First-principles data

Y2ScTe (space group Amm2) by r²SCAN+rVV10 → ⟨q_Bader⟩(Y) 0.98 e, ⟨q_Bader⟩(Sc) -0.14 e, ⟨q_Bader⟩(Te) -1.81 e
NaRa₄Bi₃O₁₂ (space group Im3̄m, No. 229) by r²SCAN → ⟨q_Bader⟩(Na) 0.89 e, ⟨q_Bader⟩(Ra) 1.64 e, ⟨q_Bader⟩(Bi) 2.55 e, ⟨q_Bader⟩(O) -1.26 e
SrAu₂GaSn (space group P4/nmm, No. 129) by r²SCAN → ⟨q_Bader⟩(Sr) 1.46 e, ⟨q_Bader⟩(Au) -1.03 e, ⟨q_Bader⟩(Ga) 0.41 e, ⟨q_Bader⟩(Sn) 0.19 e
C₁₀H₁₀AgBF₄N₄S (space group P2₁2₁2, No. 18) by r²SCAN+rVV10 → ⟨q_Bader⟩(F) -0.87 e
C₈H₅NiS₃Se₂ (space group P2₁, No. 4) by r²SCAN+rVV10 → ⟨q_Bader⟩(Ni) 0.59 e, ⟨q_Bader⟩(C) -0.26 e, ⟨q_Bader⟩(H) 0.11 e, ⟨q_Bader⟩(Se) 0.06 e, ⟨q_Bader⟩(S) 0.27 e
Cs3BaMg2F9 (space group P-3m1) by r²SCAN → ⟨q_Bader⟩(Cs) 0.91 e, ⟨q_Bader⟩(Ba) 1.68 e, ⟨q_Bader⟩(Mg) 1.80 e, ⟨q_Bader⟩(F) -0.89 e
La₂TiPd₄Sb₃ (space group P4̄m2, No. 115) by r²SCAN → ⟨q_Bader⟩(La) 1.56 e, ⟨q_Bader⟩(Ti) 1.24 e, ⟨q_Bader⟩(Pd) -0.91 e, ⟨q_Bader⟩(Sb) -0.24 e
Sr₁₄Nb₆O₂₉ (space group P1, No. 1) by r²SCAN → ⟨q_Bader⟩(Sr) 1.61 e, ⟨q_Bader⟩(Nb) 2.75 e, ⟨q_Bader⟩(O) -1.35 e